Calculated properties

Gd₃CdAlS₇ (P6₃) was studied in r²SCAN, where its average on-site force constant of Gd equals 108 N/m, its average on-site force constant of Cd equals 96 N/m, its average on-site force constant of Al equals 206 N/m and its average on-site force constant of S equals 116 N/m.